First-principles data

[r²SCAN] Ru₂P₂SeS (P1̄, #2), P1̄ site ordering, fraction of unlike pairs = 57%: energy relative to the P-1 order with 36% unlike pairs = 4.598 meV/atom